First-principles data

bare Mo(110) surface, surface Mo atom (bonded to 10 Mo, and to C of the adsorbate; level with the adsorbate-free surface's top heavy atom; one of 2 alike) beside intact adsorbed RuCpEt(CO)2, adsorption density 0.89 nm⁻² by RPBE ΔSCF on r²SCAN+rVV10 geometries (remark: its lab check passed, but had no case like this) → Mo 3d5/2 binding energy (referenced to the Fermi level, calibrated to one measured line) 227.55 eV, Mo 3d5/2 binding energy shift relative to the substrate peak -0.34 eV
bare Al(111) surface, Mo atom (in Cl2MoO; bonded to O and 2 Cl, and to 3 Al of the surface) of the adsorbed product of the step MoO2Cl2 → MoOCl2* + O*, adsorption density 0.91 nm⁻² by RPBE ΔSCF on r²SCAN+rVV10 geometries (remark: its lab check passed, but had no case like this; its calibration, in a metal, may not carry over; the product may have lower forms; about the mean of a spin-split line; less sure for a transition metal in a compound) → Mo 3d5/2 binding energy (referenced to the Fermi level, calibrated to one measured line) 228.22 eV
bare Co(0001) surface, Mo atom (in F5Mo; bonded to 5 F, and to Co of the surface) of reacted MoF6 (split into F5Mo (on Co) and F (on Co)), adsorption density 1.19 nm⁻² by RPBE ΔSCF on r²SCAN+rVV10 geometries (remark: its lab check passed, but had no case like this; its calibration, in a metal, may not carry over; other products may be lower; about the mean of a spin-split line; less sure for a transition metal in a compound) → Mo 3d5/2 binding energy (referenced to the Fermi level, calibrated to one measured line) 229.76 eV
pristine NiSi(010) in the Pnma setting with b as the smallest lattice parameter, Mo atom (bonded to 5 Cl, and to 2 Si of the surface) of intact adsorbed MoCl5, adsorption density 0.89 nm⁻² by PBEsol ΔSCF on r²SCAN+rVV10 geometries (remark: its lab check passed, but had no case like this; the thin slab distorts; the surface is metastable, as it has a lower form; partly dissociated, with a bond stretched by over 18%; its calibration, in a metal, may not carry over; at best metastable, as a reacted form is lower; about the mean of a spin-split line; less sure for a transition metal in a compound) → Mo 3d5/2 binding energy (referenced to the Fermi level, calibrated to one measured line) 228.32 eV